DFT results

When Cr on In's site in zinc-blende InAs in F-43m (charge +1, 2 unpaired electrons) is calculated with r²SCAN, the distance from Cr to As (the 4 nearest As) is 2.45 Å.